DFT results

BaSr2Pd (space group Cmcm, no. 63) | r²SCAN+rVV10 | colour CIELAB (L*): 78 | colour CIELAB (a*): 0.00 | colour CIELAB (b*): 8 | colour CIELAB (C*): 8
K2YbMgAs2 (space group P-4m2) | r²SCAN+rVV10 | electron mass (in the ab plane): 0.43 m_e | electron mass (along c): 0.60 m_e
Y2NiSb (space group Amm2, no. 38) | r²SCAN | mean Bader charge (Y): 1.60 e | mean Bader charge (Ni): -1.51 e | mean Bader charge (Sb): -1.69 e
Au (space group R-3m) | r²SCAN | unscreened plasma energy of free electrons: 8.99 eV | least unscreened plasma energy over polarisations: 8.88 eV | plasmonic quality −ε1/ε2 at 633 nm: 2.8 | sunlight absorbed by an opaque piece: 21 % | daylight through a 10 nm film: 49 % | mean interband ε2 from 800 to 2500 nm: 2.5; vs experiment: Au (Fm-3m): plasma energy = 9 eV (approximate, Drude plasma energy)
Hf6MnGa2 (space group P-62m) | r²SCAN | electrons per atom (filled shells, Ga 4p): 2.5 | band centre from the Fermi level (filled shells, Ga 4p): -2.37 eV
Au2AgGa (space group P4/mmm, no. 123) | r²SCAN | resistivity times mean free path along worst axis: 11.0 ×10⁻¹⁶ Ω m²
MgSn3 (space group I4/mmm) | r²SCAN | states at the Fermi level per eV per atom of its element (Sn 5s): 0.094 | states at the Fermi level per eV per atom of its element (Sn 5p): 0.46
SrCe4S8 (space group C2/m, no. 12) | HSE | sizes of the largest moments within atomic spheres (Ce): 0.97 μB
LiRa4Sb3O12 (space group Im-3m) | HSE | calculated band gap: 3.25 eV
KB21H18 (space group C2) | r²SCAN with spin–orbit coupling | valence spin splitting: 0.00 meV | conduction spin splitting: 0.00 meV
BiPd2O4 (space group P-1) | r²SCAN | states at the Fermi level: 0.26 per eV per atom
Rb3Ag4Br9 (space group R-3m, no. 166) | r²SCAN+rVV10 | mean Bader charge (Rb): 0.87 e | mean Bader charge (Ag): 0.59 e | mean Bader charge (Br): -0.55 e
La4SnSe2S (space group Imma, no. 74) | r²SCAN+rVV10 | mean Bader charge (La): 1.56 e | mean Bader charge (Sn): -1.78 e | mean Bader charge (Se): -1.46 e | mean Bader charge (S): -1.53 e
Rh2SiAs (space group Pmc21, no. 26) | r²SCAN | states at the Fermi level: 0.15 per eV per atom
Cs4HTeCl (space group I4mm) | r²SCAN+rVV10 | mean electron effective mass: 0.46 m_e
MnO2 (space group R-3m, no. 166) | r²SCAN+U+rVV10 | mean electron effective mass: 0.95 m_e
Cs2TlUCl6 (space group Pmmn) | r²SCAN+U | electrons per atom (filled shells, U 5f): 3.2 | band centre from the valence band top (filled shells, U 5f): -0.09 eV | electrons per atom (filled shells, Cl 3p): 5.5 | band centre from the valence band top (filled shells, Cl 3p): -4.12 eV
Ca2PdAuAs2 (space group P-6m2, no. 187) | r²SCAN | electrons per atom (filled shells, Pd 4d): 9.5 | band centre from the Fermi level (filled shells, Pd 4d): -2.78 eV | electrons per atom (filled shells, Au 5d): 9.7 | band centre from the Fermi level (filled shells, Au 5d): -4.96 eV | electrons per atom (filled shells, As 4s): 1.7 | band centre from the Fermi level (filled shells, As 4s): -11.00 eV
CsRbPuBr6 (space group Cc, no. 9) | r²SCAN+U | volume: 37.7 Å³/atom
ScAu (space group Pm-3m, no. 221) | r²SCAN | interband ε2 (3 eV): 7.2 | interband ε2 (5 eV): 7.2
D022-TiGa3 | r²SCAN | resistivity times mean free path along worst axis: 15.1 ×10⁻¹⁶ Ω m²
BeAl2S4 (space group I-42m, no. 121) | r²SCAN with spin–orbit coupling | valence split off energy: 0.076 eV | valence spin splitting: 0.00 meV | conduction spin splitting: 0.00 meV
MnCoZn4 (space group C2/m, no. 12) | r²SCAN | field gradient Vzz (Mn): -5.76 ×10²¹ V/m² | field gradient's asymmetry (Mn): 0.15 | quadrupole coupling size (Mn): 46.0 MHz | highest NQR line (Mn): 13.7 MHz | field gradient Vzz (Co): 1.61 ×10²¹ V/m² | field gradient's asymmetry (Co): 0.47
Sr3CuAg2 (space group Pnma) | r²SCAN | field gradient Vzz (Cu): 3.78 ×10²¹ V/m² | field gradient's asymmetry (Cu): 0.05 | quadrupole coupling size (Cu): 20.1 MHz | highest NQR line (Cu): 10.1 MHz
Y3RhAu2Zn3 (space group P-62m, no. 189) | r²SCAN | nearest neighbours (Rh–Zn): 2.62 Å | nearest neighbours (Au–Zn): 2.83 Å | nearest neighbours (Y–Rh): 2.86 Å
BaV2P2 (space group I4/mmm) | r²SCAN | interband ε2 (0.5 eV): 22 | interband ε2 (0.75 eV): 26 | interband ε2 (1 eV): 31 | interband ε2 (1.25 eV): 21 | interband ε2 (1.5 eV): 15 | interband ε2 (2 eV): 11
La5GaBi2 (space group Pbam, no. 55) | r²SCAN+rVV10 | resistivity times mean free path along worst axis: 52.3 ×10⁻¹⁶ Ω m² | spin polarisation of current: 10 %
Mn3Co4Ga (space group I4/mmm, no. 139) | r²SCAN (remark: metallic, and in good metals electrons carry most of the heat) | bulk over shear modulus: 1.71 | longitudinal sound speed: 6.42 km/s | transverse sound speed: 3.68 km/s | mean sound speed: 4.09 km/s | Debye temperature: 540 K | minimum lattice thermal conductivity: 1.5 W/(m K)
Gd2O2IBr (space group P4mm, no. 99) | HSE | calculated least direct gap: 4.70 eV | calculated band gap with spin-orbit coupling: 4.29 eV
Sr4SbAsBr2 (space group P2/m, no. 10) | r²SCAN with spin–orbit coupling | valence spin splitting: 0.00 meV | valence spin splitting coefficient α: 0.00 eV Å | conduction spin splitting: 0.00 meV | conduction spin splitting coefficient α: 0.00 eV Å
NaBi3O4At2 (space group Amm2) | r²SCAN shifted to the HSE06 gap | calculated onset above band gap: 0.54 eV | onset of direct absorption at 10 per μm: 2.76 eV | direct absorption at 589 nm: 0.00 per μm | efficiency of an ideal solar cell 0.5 μm thick by direct absorption: 11.2 %
CsAuAl2Br8 (space group R-3) | r²SCAN+rVV10 shifted to the HSE06 gap | refractive index at long wavelengths: 1.87 | electronic permittivity: 3.50 | refractive index at 589 nm: 1.91 | birefringence at long wavelengths: 0.008 | birefringence at 589 nm: 0.009 | Abbe number: 28